Calculated properties

Sb3TeS6 in P21/m
functional: r2SCAN+rVV10
plasma energy: 2.00 eV
rms electron group velocity at E$_{F}$: 9.98 ×10⁵ m/s
interconnect figure of merit ρλ: 124 ×10⁻¹⁶ Ω m²
lowest plasma frequency ω$_{p}$: 0.08 eV
plasma frequency along the direction where it is highest: 3.45 eV
product of resistivity and electron mean free path along the most favourable axis: 41.9 ×10⁻¹⁶ Ω m²

Ir1 Rh1 Ti4 in C2/m, No. 12
functional: r²SCAN
B$_{0}$: 183 GPa

Au3 Ca2 Sr2 in R$\bar{3}$m, No. 166
functional: r²SCAN
⟨V$_{Bader}$⟩(Sr): 23.1 Å3
⟨V$_{Bader}$⟩(Ca): 15.3 Å3
⟨V$_{Bader}$⟩(Au): 42.2 Å3

Au1 C1 La2 Ru1 in P4/mmm, No. 123
functional: r²SCAN
reflectivity at 450 nm: 45 %
reflectivity at 550 nm: 56 %
reflectivity at 633 nm: 57 %
reflectivity at 650 nm: 57 %

Ir1 O9 Sc2 Sr3 in P$\bar{3}$m1, No. 164
functional: r2SCAN shifted to the HSE06 gap
n$_{⊥c}$ (λ = 589 nm): 4.32
n$_{c}$(589 nm): 3.26

C2 La1 Ru1 in Cmcm, No. 63
functional: r²SCAN
volume: 14.3 Å^3/atom

ordered Hf$_{0.75}$Zr$_{0.25}$ in Pmm2, No. 25
functional: r²SCAN
B$_{0}$: 107 GPa

I4 K1 Na1 Rb2 in P2/m, No. 10
functional: r2SCAN+rVV10
n-type DOS effective mass: 0.33 mₑ
effective density of states in the conduction band at 300 K: 4.7e+18 cm^-3
energy difference between the first and second conduction bands: 0.77 eV
hole mass: 2.5 mₑ
hole density-of-states effective mass: 4.2 mₑ
effective valence band density of states (300 K): 2.1e+20 cm^-3